rutile SnO₂ (P4₂/mnm), In–F complex (In(Sn)–F(O)), charge +1, spin 1/2, about Cs symmetry, nucleus: Sn with 6 O at 2.01 to 2.18 Å, 2.18 Å from the atom with the most spin
functional: r2SCAN on HSE06 geometries
remark: the isotropic part lacks core polarization
isotropic ¹¹⁹Sn hyperfine coupling a: 122 MHz
axial ¹¹⁹Sn hyperfine coupling b (A∥ = a + 2b): 5.08 MHz